{"compound": "amorphous Al2O3 with 7.2 OH per nm²", "system": "inhibitor layer of trichloro(propyl)silane (bound by Si(nPr)Cl3 + H* → SiC3H7Cl2* + HCl), 1.11 nm² cell", "method": "rev-vdW-DF2//r2SCAN+rVV10", "remark": "r2SCAN+rVV10 missed its lab check on layers' densities and losses; one patch of a glass that a learned potential made; the slab has a lower form", "reaction energy per added molecule from 0 to 0.9 per nm² [eV]": -0.94, "reaction energy per added molecule from 0.9 to 1.8 per nm² [eV]": -0.96, "reaction energy per added molecule from 1.8 to 2.7 per nm² [eV]": -0.63, "reaction energy per added molecule from 2.7 to 3.6 per nm² [eV]": 0.17}
{"compound": "clean (100) facet of TiN", "system": "ordered monolayer of the thiol C12H26S (R-SH → RS* + ½ H2, R = dodecyl)", "method": "r2SCAN+rVV10 on rev-vdW-DF2 geometries", "remark": "not checked against measurements; a small difference, which magnifies errors", "reaction energy per additional molecule as coverage goes from 3.20 to 3.74 nm⁻² (negative if favourable) [eV]": -2.3, "reaction energy per additional molecule as coverage goes from 3.74 to 4.48 nm⁻² (negative if favourable) [eV]": -2.5}
{"compound": "amorphous Si₃N₄ surface with 4.3 NH₂ nm⁻² and 4.3 NH nm⁻²", "system": "inhibitor layer of iodoethane (bound by EtI + H* → C2H5* + HI), cell footprint 1.16 nm²", "method": "rev-vdW-DF2//r2SCAN+rVV10", "remark": "r2SCAN+rVV10 missed its lab check on layers' densities and losses; one patch of a glass that a learned potential made; the slab has a lower form; this layer may not form", "reaction energy per added molecule from 0 to 0.9 per nm² [eV]": 0.14, "reaction energy per added molecule from 0.9 to 1.7 per nm² [eV]": 0.19, "reaction energy per added molecule from 1.7 to 2.6 per nm² [eV]": 0.22, "reaction energy per added molecule from 2.6 to 3.4 per nm² [eV]": 0.18, "reaction energy per added molecule from 3.4 to 4.3 per nm² [eV]": 0.11}
{"compound": "bare Ru(0001)", "system": "inhibitor layer of CF3C2H4SH (bound by CF3C2H4SH → C3H4SF3* + ½ H2), 1.57 nm² cell", "method": "rev-vdW-DF2//r2SCAN+rVV10", "remark": "r2SCAN+rVV10 missed its lab check on layers' densities and losses", "reaction energy per added molecule from 3.8 to 4.4 per nm² [eV]": -2.12, "reaction energy per added molecule from 4.4 to 5.1 per nm² [eV]": -1.22, "reaction energy per added molecule from 5.1 to 5.7 per nm² [eV]": -1.03, "reaction energy per added molecule from 5.7 to 6.3 per nm² [eV]": 1.43}
{"compound": "clean (001) surface of monoclinic HfO₂", "system": "ordered monolayer of the thiol C8H18S (R-SH → RS* + H*, R = octyl, H* on a surface anion)", "method": "optB88-vdW on rev-vdW-DF2 geometries", "remark": "not checked against measurements; a small difference, which magnifies errors; at one density or more, includes a rearrangement of the surface", "reaction energy per additional molecule as coverage goes from 2.53 to 3.79 nm⁻² (negative if favourable) [eV]": -2.4}
{"compound": "pristine Cu(111)", "system": "inhibitor layer of 1,2-ethanedithiol (bound by ethanedithiol → C2H5S2* + ½ H2), cell footprint 1.48 nm²", "method": "r2SCAN+rVV10", "remark": "this method missed its lab check on layers' densities and losses", "reaction energy per added molecule from 0 to 0.7 per nm² [eV]": -1.85, "reaction energy per added molecule from 0.7 to 1.3 per nm² [eV]": -1.81, "reaction energy per added molecule from 1.3 to 2 per nm² [eV]": -1.79, "reaction energy per added molecule from 2 to 2.7 per nm² [eV]": -1.77, "reaction energy per added molecule from 2.7 to 3.4 per nm² [eV]": -1.64, "reaction energy per added molecule from 3.4 to 4 per nm² [eV]": -1.20}
{"compound": "Cu₂O(100) with 5.6 bridging OH/nm² (model of native copper oxide)", "system": "inhibitor layer of bis(dimethylamino)dimethylsilane (bound by SiMe2(NMe2)2 + H* → SiC4H12N* + C2H7N), cell footprint 1.43 nm²", "method": "HSE06-D3(BJ)//r2SCAN+rVV10", "remark": "r2SCAN+rVV10 missed its lab check on layers' densities and losses", "reaction energy per added molecule from 0 to 0.7 per nm² [eV]": -1.37, "reaction energy per added molecule from 0.7 to 1.4 per nm² [eV]": -1.49, "reaction energy per added molecule from 1.4 to 2.1 per nm² [eV]": -0.80}
{"compound": "amorphous SiO₂ surface bearing 4.1 OH groups per nm²", "system": "inhibitor layer of ethanol (bound by EtOH + OH* → C2H5O* + H2O), cell footprint 1.45 nm²", "method": "HSE06-D3(BJ)//r2SCAN+rVV10", "remark": "r2SCAN+rVV10 missed its lab check on layers' densities and losses; one patch of a glass that a learned potential made; the slab has a lower form; this layer may not form", "reaction energy per added molecule from 0 to 0.7 per nm² [eV]": -0.23, "reaction energy per added molecule from 0.7 to 1.4 per nm² [eV]": -0.19, "reaction energy per added molecule from 1.4 to 2.1 per nm² [eV]": -0.14, "reaction energy per added molecule from 2.1 to 2.8 per nm² [eV]": -0.04, "reaction energy per added molecule from 2.8 to 3.4 per nm² [eV]": 0.00, "reaction energy per added molecule from 3.4 to 4.1 per nm² [eV]": 0.39}
{"compound": "clean silver (111) surface", "system": "ordered monolayer of the phosphonic acid C18H39O3P (R-PO(OH)2 → RPO3H* + ½ H2, R = octadecyl)", "method": "optB88-vdW on rev-vdW-DF2 geometries", "remark": "not checked against measurements; a small difference, which magnifies errors", "reaction energy per additional molecule as coverage goes from 3.47 to 3.97 nm⁻² (negative if favourable) [eV]": -3.7, "reaction energy per additional molecule as coverage goes from 3.97 to 4.63 nm⁻² (negative if favourable) [eV]": -3.1}
{"compound": "clean tungsten (110) surface", "system": "ordered monolayer of the thiol C8H18S (R-SH → RS* + ½ H2, R = octyl)", "method": "rev-vdW-DF2", "remark": "not checked against measurements; a small difference, which magnifies errors", "reaction energy per additional molecule as coverage goes from 3.54 to 4.04 nm⁻² (negative if favourable) [eV]": -3.1, "reaction energy per additional molecule as coverage goes from 4.04 to 4.72 nm⁻² (negative if favourable) [eV]": -2.8}
{"compound": "clean (-111) surface of monoclinic ZrO₂", "system": "ordered monolayer of the alcohol C12H26O (R-OH → RO* + H*, R = dodecyl, H* on a surface anion)", "method": "rev-vdW-DF2", "remark": "not checked against measurements; a small difference, which magnifies errors; at one density or more, protons moved, so the layer isn't quite the equation's product", "reaction energy per additional molecule as coverage goes from 2.25 to 4.51 nm⁻² (negative if favourable) [eV]": -2.1}
{"compound": "bare anatase TiO2(101)", "system": "ordered monolayer of the phosphonic acid C8H19O3P (R-PO(OH)2 → RPO3H* + H*, R = octyl, H* on a surface anion)", "method": "rev-vdW-DF2", "remark": "not checked against measurements; a small difference, which magnifies errors", "reaction energy per additional molecule as coverage goes from 2.58 to 3.45 nm⁻² (negative if favourable) [eV]": -2.6}